{"compound": "monoclinic CsAuSe3", "space_group": "No. 15", "system": "(001) slab, film 10.6 angstroms in thickness", "method": "HSE06", "surface energy per unit area [J m-2]": 0.07}
{"compound": "monoclinic ZrTaSn2S8", "space_group": "No. 10", "system": "neutral sulfur vacancy defect (Vac_S) (site 1 of 4), 24-atom simulation cell, with respect to the elemental phases", "method": "r2SCAN", "remark": "doubtful: it includes the strain energy of another functional's geometry", "E_f [eV]": 1.84}
{"compound": "LiAgAl2S4", "space_group": "I-4", "system": "neutral Al vacancy (site 2 of 2), 32-atom cell, from the pure elements", "method": "SOGGA", "remark": "doubtful: it includes the strain energy of another functional's geometry", "E_f [eV]": 6.21}
{"compound": "hexagonal ScZrSnC", "space_group": "No. 186", "system": "(11-20) slab, film 8.3 angstroms in thickness", "method": "GAM", "average DOS within approximately ±0.2 eV of the Fermi level [states/eV per atom]": 0.594}